r2SCAN+rVV10 gives cubic HfB₁₂(100) covered by tetragonal TaP(001) (remark: the work of separation and contact potential missed their lab checks) an ideal work of separation of 3.15 J/m² and a Φ(TaP) − Φ(HfB₁₂) of -0.30 eV.
r2SCAN+rVV10 gives I41md TaP(001) on P-1 HfZrO4(001) [baddeleyite (001)] (remark: this method failed a lab check: work of separation) an ideal work of separation of 1.40 J/m².
r2SCAN+rVV10 gives trigonal GeO₂(101̄1) covered by fcc Pt(111) (remark: this method failed a lab check: work of separation) an ideal work of separation of 1.44 J/m².
r2SCAN+rVV10 gives chalcopyrite ZnSnSb₂(100) covered by chalcopyrite CuInTe₂(001), fit 2 a work of separation W_sep of 1.25 J/m² and an interface dipole barrier of -0.05 eV.
r2SCAN+rVV10 predicts that Mo(110) in contact with LiGaO₂(100) (remark: this method failed a lab check: a work of adhesion's change between two substrates) has an ideal work of separation of 1.85 J/m², an effective work of adhesion min(W_sep, 2γ_metal) of 1.85 J/m² and a wetting angle of 117 degrees.
r2SCAN+rVV10 gives orthorhombic AlGaN₂(100) [wurtzite (11-20)] covered by cubic Cu₃TaS₄(110) an ideal work of separation of 0.77 J/m² and a potential step due to the interface dipole of 1.61 eV.
r2SCAN+rVV10 gives cubic In₂O₃(100) covered by cubic CsHgF₃(100) an ideal work of separation of 1.49 J/m² and a potential step due to the interface dipole of -0.95 eV.
r2SCAN+rVV10 gives tetragonal NbAs(001) covered by CsCl-type YbIn(100) (remark: the work of separation and contact potential missed their lab checks) an ideal work of separation of 1.07 J/m² and a Φ(YbIn) − Φ(NbAs) of -0.23 eV.
r2SCAN+rVV10 gives In(101) in contact with K-terminated KMgF₃(001) (remark: this method failed a lab check: a work of adhesion's change between two substrates) an ideal work of separation of 0.26 J/m² and an effective work of adhesion min(W_sep, 2γ_metal) of 0.26 J/m².
r2SCAN+rVV10 gives pyrochlore La₂Sn₂O₇(100) covered by tetragonal YSi₂(001) (remark: this method failed a lab check: work of separation) an ideal work of separation of 1.60 J/m².
r2SCAN+rVV10 gives rhombohedral Ga₃PO₇(112̄0) covered by trigonal TiS₂(0001) an ideal work of separation of 0.38 J/m², a shortest interatomic distance across the interface of 2.52 angstrom and a potential step due to the interface dipole of -0.94 eV.
r2SCAN+rVV10 predicts that P-3m1 Sb2Te(0001) on Cmcm Pd3Te2(021) has an ideal work of separation of 0.77 J/m² and a Φ(Sb₂Te) − Φ(Pd₃Te₂) of -0.15 eV.
r2SCAN+rVV10 predicts that I-42m Cu2HgSiTe4(110) on I4mm Pb2ZrTiO6(100) [perovskite (110)] has an ideal work of separation of 0.35 J/m² and a potential step due to the interface dipole of 2.21 eV.
r2SCAN+rVV10 predicts that hexagonal ZnS(0001)A [4H polytype] covered by rhombohedral As(0001) (remark: this method failed a lab check: work of separation) has an ideal work of separation of 0.51 J/m².
r2SCAN+rVV10 gives 4H SiC(0001)A covered by hexagonal K₃Sb(0001) an ideal work of separation of 0.90 J/m², a shortest interatomic distance across the interface of 2.32 angstrom and a potential step due to the interface dipole of -4.56 eV.
r2SCAN+rVV10 predicts that cubic Si(111) covered by rhombohedral Al₆Ge₅(112̄0) has an ideal work of separation of 2.19 J/m² and a potential step due to the interface dipole of -0.26 eV.
r2SCAN+rVV10 gives Nb(110) in contact with LiAlO₂(100) (remark: this method failed a lab check: a work of adhesion's change between two substrates) an ideal work of separation of 1.53 J/m², an effective work of adhesion min(W_sep, 2γ_metal) of 1.53 J/m² and a wetting angle of 112 degrees.
r2SCAN+rVV10 gives orthorhombic PtO₂(100) covered by cubic Cu₃NbSe₄(110) an ideal work of separation of 1.08 J/m² and a potential step due to the interface dipole of -0.22 eV.
r2SCAN+rVV10 predicts that Nb(110) in contact with LaScO₃(010) (remark: this method failed a lab check: a work of adhesion's change between two substrates) has an ideal work of separation of 1.56 J/m², an effective work of adhesion min(W_sep, 2γ_metal) of 1.56 J/m² and a wetting angle of 111 degrees.
r2SCAN+rVV10 gives orthorhombic BaAu₂P₄(001) covered by TiO₂(110) [P4₂/mnm] an ideal work of separation of 0.67 J/m², a shortest interatomic distance across the interface of 2.61 angstrom and a potential step due to the interface dipole of 2.52 eV.
r2SCAN+rVV10 gives rhombohedral BaTiO₃(112̄0) covered by sulvanite-type Cu₃VSe₄(110) an ideal work of separation of 0.70 J/m² and a potential step due to the interface dipole of 1.82 eV.
r2SCAN+rVV10 predicts that perovskite LaLuO₃(111) covered by β-Mo₂N(101) (remark: this method failed a lab check: work of separation) has an ideal work of separation of 2.22 J/m².
r2SCAN+rVV10 gives trigonal GeO₂(101̄0) covered by ZrSi2-type HfGe₂(001) (remark: this method failed a lab check: work of separation) an ideal work of separation of 1.07 J/m².
r2SCAN+rVV10 predicts that tetragonal InGaP₂(001) [zincblende (100)] covered by cubic GaAs(100), fit 4 has a work of separation W_sep of 2.51 J/m².